Simulation summary

| compound | symmetry | case | method | remark | substitution energy [eV] |
|---|---|---|---|---|---|
| HfSn₂SiO₈ | Cmm2 | aluminum-for-tin substitution (site 1 of 2), substitution level 1/8 | GGA-PBE | doubtful: it includes the strain energy of another functional's geometry | -2.31 |